Formula, System, Method, Remark, Result
a-InGaZnO₄ terminated by OH at an areal density of 6.9 nm⁻², "band of the bend of OH bonded to two Zn (mixed with the bend of OH bonded to Ga and In; the lower in wavenumber of 2 such; one mode per cell) at the reacting site before the step O-SiH2(NEt2)* + H2O → O-SiH2(OH)* + HNEt2 (earlier: SiH2(NEt2)2 binds at O-H and loses NEt2 as HNEt2), computational cell 1.2 nm² in area", PBEsol, "not checked against measurements; one small patch, and a learned potential made the glass; rough, from few k-points", "infrared intensity (per cell, summed over both in-plane directions) 95 km/mol"
β-Si₃N₄(0001) covered with NH₂ (6.0 nm⁻²) and NH (6.0 nm⁻²), "band of the antisymmetric N-H stretch of weakly hydrogen-bonded NH2 bonded to Hf and Si (the higher in wavenumber of 2 such; one mode per cell) at the reacting site after the step N-HfCl2(NH2)* + NH3 → N-HfCl(NH2)2* + HCl (earlier: HfCl4 binds at N-H and loses Cl as HCl, then NH3 replaces the grafted group's Cl with NH2, releasing HCl), computational cell 1.5 nm² in area", PBEsol, "not checked against measurements; the product may have lower forms; rough, from few k-points", "infrared intensity (per cell, summed over both in-plane directions) 100 km/mol"
"SiO₂(101) (α-cristobalite, 4.9 single silanols/nm²)", "band of the Zr-N stretch of N bonded to two C and Zr (mixed with the skeletal bend at N bonded to two C and Zr; the lower in wavenumber of 2 such; one mode per cell) at the reacting site after the step O-SiMe3* + ZrCp(NMe2)3 → O-Zr(C5H5)(NMe2)2* + SiMe3(NMe2) (earlier: SiMe3(NMe2) binds at O-H and loses NMe2 as HNMe2), computational cell 1.6 nm² in area", r2SCAN+rVV10, not checked against measurements; the product may have lower forms, "infrared intensity (per cell, field normal to the surface) 0.0 km/mol"
bare Ru(0001), "band of the rock of CH2 bonded to three Ru (mixed with the wag of CH2 bonded to three Ru; one mode per cell) at the reacting site after the step Me* → CH2* + H* (earlier: Me is adsorbed alone), 1.0 nm² cell", rev-vdW-DF2, not checked against measurements; the product may have lower forms, "infrared intensity (per cell, field normal to the surface) 0.4 km/mol"
bare AlN(10-10), "band of the antisymmetric N-C stretch of CH3 bonded to N (one mode per cell) at the reacting site after the step SiMe3(NMe2) → SiMe3* + NMe2*, 0.9 nm² cell", PBEsol, "not checked against measurements; the product may have lower forms; rough, from few k-points", "infrared intensity (per cell, summed over both in-plane directions) 150 km/mol"
Si(110) with adsorbed H covering the rest of the surface, "band of the rock of GeH3 bonded to Ge (4 modes per cell) at the reacting site after the step Ge2H6(g) → GeH3* + GeH3* (at two bonded surface atoms (bare Ge and bare Ge)), computational cell 1.3 nm² in area", r2SCAN+rVV10, not checked against measurements; the product may have lower forms, "infrared intensity (per cell, field normal to the surface) 2.3 km/mol"
"Ir(111) with 0.25 ML of O in fcc hollows, (2×2)", "band of the bend of CH bonded to two C and Ru (mixed with the C-C stretch of CH bonded to two C and Ru; the highest in wavenumber of 6 such; 2 modes per cell) at the reacting site after the step RuCp2 → Ru(C5H5)* + C5H5*, computational cell 1.0 nm² in area", rev-vdW-DF2, not checked against measurements; the product may have lower forms, "infrared intensity (per cell, field normal to the surface) 0.2 km/mol"
bare Rh(111), "band of the antisymmetric Mo-F stretch of F bonded to Mo and Rh (the lower in wavenumber of 2 such; one mode per cell) at the reacting site after the step MoF6 → MoF5* + F*, 1.0 nm² cell", r2SCAN+rVV10, not checked against measurements; the product may have lower forms, "infrared intensity (per cell, field normal to the surface) 0.0 km/mol"
pristine (0001) facet of alpha-Al₂O₃, "band of the antisymmetric Si-C stretch of CH3 bonded to Si (mixed with the rock of CH3 bonded to Si; skeletal bend at Si bonded to two C, N and O; the higher in wavenumber of 2 such; one mode per cell) at the reacting site after the step SiMe2(NMe2)2 → SiMe2(NMe2)* + NMe2*, computational cell 1.4 nm² in area", PBEsol, "not checked against measurements; other bonds also changed, which the equation doesn't show; the product may have lower forms", "infrared intensity (per cell, field normal to the surface) 0.5 km/mol"
bare (110)-oriented Mo, "band of the symmetric Co-C stretch of CH bonded to two C and Co (one mode per cell) at the reacting site after the step CoCp(CO)2 → Co(C5H5)(CO)* + CO*, computational cell 1.1 nm² in area", r2SCAN+rVV10, not checked against measurements; the product may have lower forms, "infrared intensity (per cell, field normal to the surface) 0.8 km/mol"
bare Cu(111), "band of the antisymmetric deformation of CH3 bonded to N (the lower in wavenumber of 2 such; one mode per cell) at the reacting site after the step SiMe3(NMe2) → SiMe3* + NMe2*, 0.9 nm² cell", r2SCAN+rVV10, not checked against measurements; the product may have lower forms, "infrared intensity (per cell, field normal to the surface) 0.0 km/mol"
"hydroxylated monoclinic HfO2(-111), with 2.3 terminal OH and 2.3 bridging OH per nm²", "band of the antisymmetric Hf-O stretch of O bonded to two Hf (one mode per cell) at the reacting site before the step (O)2HfCl2* + H2O → (O)2HfCl(OH)* + HCl (earlier: HfCl4 binds at O-H and loses Cl as HCl, then the grafted group loses Cl as HCl to another O-H), 1.3 nm² cell", PBEsol, "not checked against measurements; rough, from few k-points", "infrared intensity (per cell, summed over both in-plane directions) 410 km/mol"